DFT results

r2SCAN meta-GGA run on orthorhombic Y2NiAuAl4 [Amm2, no. 38] finished: D(EF) with spin-orbit interaction = 0.22 per eV per atom
r2SCAN meta-GGA run on tetragonal NiCu2Au4 [I4/mmm, no. 139] finished: D(EF) with spin-orbit interaction = 0.39 per eV per atom
r2SCAN meta-GGA run on tetragonal Ni2Pt3Cu [P4/mmm, no. 123] finished: D(EF) with spin-orbit interaction = 0.84 per eV per atom, cohesive energy including spin-orbit coupling = 4.88 eV per atom
r2SCAN meta-GGA run on monoclinic Pd3PtTe [C2/m, no. 12] finished: D(EF) with spin-orbit interaction = 0.60 per eV per atom